{"formula": "densified vitreous SiO2", "case": "reaction Si-O + H2 → Si-H + H-O of one molecule with one Si-O bond, for cleavage of one 1.65 Å bond selected for a low transition-state energy, where the attacked Si has 4 O neighbors and the departing O has 2 Si neighbors, with an Si–O–Si angle of 124°", "xc": "rev-vdW-DF2 on r2SCAN+rVV10 geometries", "remark": "barely checked against measurements; the glass is a bond-switching model; probably about 0.2 eV too low, to judge by coupled cluster on molecules", "barrier height ΔE‡ relative to the infinitely separated molecule and glass [eV]": 1.77, "E_a (from the molecule's lowest state next to the bond) [eV]": 1.40}
{"formula": "In-Zn-O in the amorphous phase (In:Zn at. ratio 1:2)", "case": "O atom (bonded to 4 Zn at 1.94 to 1.99 Å), sample 5, generated by quenching, no defect introduced", "xc": "HSE06 on r2SCAN geometries", "remark": "such values missed their lab check; a learned potential made the glass", "¹⁷O quadrupolar coupling constant C_Q [MHz]": 1.75}
{"formula": "heavily Tl-doped diamond (Fd-3m, doping concentration 2.8 × 10²¹ cm⁻³, 1.56% of C lattice sites)", "case": "neutral dopants arranged periodically, fixed undoped r2SCAN cell, without spin-orbit interaction", "xc": "r²SCAN", "remark": "not checked against measurements", "v/v_0 of the valence band, unfolded, at the energy one hole per dopant would reach": 0.79, "Bloch character retained by the unfolded valence band at the energy to which one hole per dopant would empty it [%]": 61, "Tl-projected weight of the valence band at the energy reached by one hole per dopant [%]": 2.8, "valence-band projection onto the replaced host atom prior to doping, at the Fermi level of one hole per dopant [%]": 1.6}
{"formula": "F-adsorbed Rh(100) (θ = 3.5 F/nm², initially adsorbate-free surface)", "case": "cell area 1.15 nm²", "xc": "RPBE//r2SCAN+rVV10", "remark": "r2SCAN+rVV10 missed its lab check on level shifts", "vacuum level relative to the Fermi level [eV]": 5.56, "work function change relative to the unmodified surface [eV]": 0.64}
{"formula": "near-interfacial oxygen vacancy in the Al2O3/Si(001) system", "case": "2.8 Å into the amorphous Al2O3 from interface 1, the upper (001) face of Si against Al2O3, total charge +1, reaction: H in the O vacancy → the vacancy + H on a nearby anion", "xc": "HSE", "remark": "one path at one site in one model; not checked against measurements", "activation energy of the forward reaction [eV]": 3.26, "activation energy of the reverse reaction [eV]": 0.82, "energy difference between final and initial states, E_f − E_i [eV]": 2.44}
{"formula": "β-ZrF4(100) plus one ZrF4 formula unit", "case": "ligand transfer F* + B(CH3)3 → CH3* + BF(CH3)2, which hands CH3 to the added Zr atom (originally bonded to 6 F), cell area 1.54 nm²", "xc": "ωB97M-V//r2SCAN+rVV10", "remark": "r2SCAN+rVV10 missed its lab check on barriers; a lower path may exist", "activation energy E_a, referenced to the adsorbed state [eV]": 0.54, "ΔE_TS (relative to the separated reactants) [eV]": 0.23, "E_TS − E_products(ads) [eV]": 0.07, "max_(i<j) (E_j − E_i) along the reaction path, including desorption [eV]": 1.17}
{"formula": "AlN(0001) with a 3:4 ratio of adsorbed F to top-layer Al", "case": "surface F atom (bonded to Al; 0.1 Å below the adsorbate-free surface's top heavy atom; one of 6 alike) beside intact adsorbed SiMe3(NMe2), θ = 1.00 nm⁻²", "xc": "HSE06 ΔSCF on r2SCAN+rVV10 geometries", "remark": "its lab check passed, but had no case like this; the slab has an unscreened polarization field; the slab's own field lowers the top's lines by roughly 0.55 eV against the substrate's; a bond of the surface opens", "F 1s BE (vs. E_vac of the adsorbate-free surface, one-point calibration to experiment) [eV]": 690.14}
{"formula": "rhombohedral lanthanum aluminum oxide", "case": "Pt substitutional on La (Pt_La), μ_i = μ_i(pure element) for every species", "xc": "HSE", "remark": "a hybrid suits this metal reservoir poorly; not checked against measurements", "E_f(q = -2, E_F = E_VBM) [eV]": 16.69, "E_f(q = -3, E_F = E_VBM) [eV]": 20.93}
{"formula": "a single Al adatom at a B step (with a triangular microfacet), with Ni in every second site of its edge, of Al(111)", "xc": "GGA-PBEsol", "remark": "the same calculation in r2SCAN+rVV10 missed its lab check on barriers; a lower route may have been missed; the adatom is metastable, as it's lower once it enters or rearranges the surface; probably depends on the cell's size; the clean slab's structure differs between functionals; the added element's arrangement is assumed", "activation energy for hopping down over the step edge, starting at the upper edge [eV]": 0.045, "E_ex for descent of the step (from the upper edge) [eV]": 0.030}
{"formula": "β-trisilicon tetranitride", "sg": "P6_3/m, hexagonal", "case": "Y substitutional on Si (Y_Si), charge -2, spin 1/2, about Cs symmetry, nucleus: Si with 4 N at 1.72 to 1.73 Å, 7.54 Å from the atom with the most spin", "xc": "HSE", "remark": "this charge is never the stable one; the isotropic part lacks core polarization", "Si-29 contact hyperfine constant [MHz]": -10.2, "²⁹Si dipolar hyperfine coupling T (A∥ = a_iso + 2T) [MHz]": -0.55}
{"formula": "TiCl4/SiH3CH3 thermal ALD of Ti5Si3 (TiCl4 dosed first) on Si/Ti-terminated Ti5Si3(0001)", "case": "doses: 10 Pa for 2 s then 100 Pa for 10 s, with 5 s purges", "xc": "a mean-field microkinetic model on RPBE//rev-vdW-DF2 (worse than guessing on published processes)", "remark": "this model missed its lab check; saturation is unsure, as dense layers rebuild the surface; no growth of Ti5Si3, with solid SiC favoured; that may be false, as this functional puts deposition too far uphill", "net Si loading per cycle at T = 300 °C [atoms/nm²]": 0.00, "net Ti loading per cycle at T = 300 °C [atoms/nm²]": 0.00, "net Si loading per cycle at T = 400 °C [atoms/nm²]": 0.00, "net Ti loading per cycle at T = 400 °C [atoms/nm²]": 0.00}
{"formula": "cubic C (carbon)", "sg": "Fd-3m, cubic", "case": "Zn at a substitutional site (Zn_C), uncharged, 2 unpaired e⁻", "xc": "HSE06 (partly with r2SCAN force constants) + T-matrix and Boltzmann transport", "remark": "the same calculation in r2SCAN missed its lab check; leaves out scattering by the defect's spin or reorientation; rough, as its spin state depends on the k-points", "defect concentration n_d that lowers κ_L by 10% at room temperature [per cm³]": 5.3e+17, "defect concentration n_d that lowers κ_L by 50% at room temperature [per cm³]": 8.7e+18}
{"formula": "monoclinic zirconium oxide", "case": "native Zr interstitial (Zr_i), N↑ − N↓ equivalent to 0 μB at q = +2 and 1 μB at q = +1", "xc": "r²SCAN", "remark": "a lower electronic state was found; the host also self-traps holes; such barriers missed their lab check, and real ones can be far lower", "Marcus barrier for valence-band hole capture by the +1 charge state [eV]": 2.32}
{"formula": "Zn at the Rh(111)/TaN(0001) coincidence interface with N-terminated WC-type TaN", "case": "one solute atom per 1.00 nm², with TaN strained 1.5% and 1.5% to fit a 16:13 surface-cell match at 13.9° rotation", "xc": "r²SCAN", "remark": "not checked against measurements; an idealized interface, with no sites tried inside the TaN; the host has moments that may be an artifact; the fracture surfaces are metastable", "E_seg,FS (solute, bulk Rh substitutional site to TaN fracture surface, negative if bound) [eV]": 0.43}
{"formula": "normal spinel magnesium aluminum oxide", "case": "Zn substitutional on Mg (Zn_Mg), under the most favourable growth conditions for the dopant, Δμ_Zn = 0 eV and Δμ_Mg = -2.5 eV relative to the elemental phases", "xc": "r2SCAN with HSE06 band edges", "remark": "not checked against measurements", "E_f(q = 0, E_F = E_VBM) [eV]": -0.02, "defect formation energy with E_F halfway between the VBM and CBM [eV]": -0.02}
{"formula": "cubic PtAl2 (platinum dialuminide)", "sg": "Fm-3m, cubic", "case": "fluorite structure, uniaxial compression along [111], other stress components relaxed", "xc": "RPBE", "remark": "not checked against measurements; in r2SCAN an instability sets in before the peak", "first-peak true compressive stress of the perfect crystal [GPa]": 25.0, "nominal compressive strain at the stress maximum [%]": 22}
{"formula": "amorphous In2O3", "case": "O atom (neighbours In at 2.13 Å (which has 4 O), In at 2.16 Å (6 O), In at 2.19 Å (5 O); 2.75 Å from the defect) at interstitial H (charge -1; as H on metal; nearest metals In at 1.8 Å, In at 2.0 Å, In at 3.1 Å, In at 3.2 Å and In at 3.2 Å)", "xc": "r²SCAN", "remark": "not checked against measurements; a learned potential made the glass; usually not the lowest form at this charge; without the cell's charged background, about 0.2 eV higher per unit of positive charge; with the core hole its sign may differ", "O 1s binding energy shift without final-state effects, relative to the O average in the defect-free film [eV]": -0.49, "initial-state O 1s core-level binding energy shift relative to the same atom in the defect-free structure [eV]": -0.60}
{"formula": "amorphous InGaZnO4 with 6.9 OH per nm²", "case": "band of the Mo-O stretch of OH bonded to Mo (mixed with the bend of OH bonded to Ga; Mo-O stretch of O bonded to Ga and Mo; one mode per cell) at the reacting site after the step O-MoO2Cl* + H2O → O-MoO2(OH)* + HCl (earlier: MoO2Cl2 binds at O-H and loses Cl as HCl), 1.2 nm² cell", "xc": "r2SCAN+rVV10", "remark": "not checked against measurements; one small patch, and a learned potential made the glass; the product may have lower forms", "infrared intensity I_⊥ (per cell, field perpendicular to the surface plane) [km/mol]": 0.4}
{"formula": "amorphous 2:3:1 indium-gallium-zinc oxide", "case": "Ga atom (bonded to 4 O; to 5 O without the defect; 3.87 Å from the defect) at an O vacancy (charge 0; the missing O was bonded to 2 In and 2 Ga; nearest metals In at 1.9 Å, Ga at 1.9 Å, Ga at 2.4 Å, In at 2.4 Å and In at 3.6 Å)", "xc": "r²SCAN", "remark": "not checked against measurements; a learned potential made the glass; with the core hole its sign may differ", "Ga 1s binding energy shift without final-state effects, relative to the Ga average in the defect-free film [eV]": 0.18, "initial-state Ga 1s core-level binding energy shift relative to the same atom in the defect-free structure [eV]": -0.09}
{"formula": "Hf on Si's site near the interface of HfO2 on Si(001)", "case": "8.1 Å into the Si from interface 2, the lower (001) face of Si against HfO2, at a site bonded to 4 Si, Fermi level at the VBM of Si, against hcp Hf and Si", "xc": "HISS", "remark": "one site in one model; a hybrid's energy for a metal is a doubtful reference; not checked against measurements", "ΔH_f (q = 0) [eV]": 2.73}
{"formula": "reaction Ni(dmap)2* → Ni(CH3N(CH3)CHCH(CH3)O)(dmap)* + H* on Ni/Si-terminated NiSi(111) precovered with 2.6 N(CH3)2 per nm²", "case": "1.54 nm² cell, dmap: 1-dimethylamino-2-propoxide", "xc": "RPBE//rev-vdW-DF2", "remark": "the layer rearranges into a higher form than its reference, and a lower one may exist; the clean surface was searched harder than the layer", "coverage-induced shift of the transition-state energy from its clean-surface value, both relative to the gas phase [eV]": 3.09}
{"formula": "baddeleyite-type hafnium dioxide", "case": "Y–Sc defect pair (Y_Hf–Sc_Hf), charge -1, spin 1/2, about C1 symmetry, nucleus: O with 1 Sc at 2.15 Å and 2 Hf at 2.17 to 2.22 Å, with the most spin", "xc": "HSE", "remark": "this charge is never the stable one", "PAW-sphere p spin population of the atom [electrons]": 0.649}
{"formula": "clean tantalum (110) surface", "case": "ordered monolayer of the alkyne C6H10 (R-C≡CH → RCC* + ½ H2, R = butyl)", "xc": "optB88-vdW on rev-vdW-DF2 geometries", "remark": "not checked against measurements; a small difference, which magnifies errors", "differential reaction energy per molecule from 3.72 to 4.35 molecules/nm² (negative = favorable) [eV]": -4.4, "differential reaction energy per molecule from 4.35 to 5.21 molecules/nm² (negative = favorable) [eV]": -3.0}
{"formula": "BOC(CF3)(CHC(CF3)(O)) adsorbed on Ir(100)", "xc": "optB88-vdW//rev-vdW-DF2", "remark": "the same calculation in rev-vdW-DF2 missed its lab check", "ΔE_form against gas-phase BH3, H2O, CH4, HF and H2 [eV]": 5.34}